Simulation summary

Task: estimate the r2SCAN+rVV10 result for OH-terminated amorphous HfO2 (6.7 nm⁻² initially) after OH-to-Cl exchange of 5.0 nm⁻² (cell area 1.20 nm²) (remark: a rebuilt layer, which a real surface needn't reach; one patch of a glass that a learned potential made).
Answer: mean Bader charge of added Cl bonded to 2 Hf -0.68 e and average Cl–Hf distance for added Cl with 2 bonded Hf neighbours 2.608 angstrom